Computed values

With r²SCAN+rVV10, we obtain for intermetallic FeRu3Ga4 (P4/mmm) a net magnetic moment μ of 0.32 Bohr magnetons per atom.